First-principles data

FeTa2O6 (ferrous tantalate) (Pbcn) by r2SCAN+U → average Bader charge of Fe 1.56 e, average Bader charge of Ta 3.00 e, average Bader charge of O -1.26 e
CePt3 (Pm-3m) by r2SCAN → average Bader charge of Ce 1.64 e, average Bader charge of Pt -0.55 e
Ru4ZnSi3 (P4/mmm) by r2SCAN → average Bader charge of Ru -0.72 e, average Bader charge of Zn 0.52 e, average Bader charge of Si 0.78 e
LaNiGa (Pnma) by r2SCAN → average Bader charge of La 1.23 e, average Bader charge of Ni -0.77 e, average Bader charge of Ga -0.45 e
Fr2KInF6 (Fm-3m) by r2SCAN → average Bader charge of Fr 0.94 e, average Bader charge of K 0.89 e, average Bader charge of In 2.16 e, average Bader charge of F -0.82 e
InU3O10 (P-1) by r2SCAN+U → average Bader charge of In 2.07 e, average Bader charge of U 3.02 e, average Bader charge of O -1.11 e
Ba2Pd2Al (Fdd2) by r2SCAN → average Bader charge of Ba 1.13 e, average Bader charge of Pd -1.50 e, average Bader charge of Al 0.73 e
Rb2PdBr2Cl2 (Pmm2) by r2SCAN+rVV10 → average Bader charge of Rb 0.86 e, average Bader charge of Pd 0.54 e, average Bader charge of Br -0.51 e, average Bader charge of Cl -0.61 e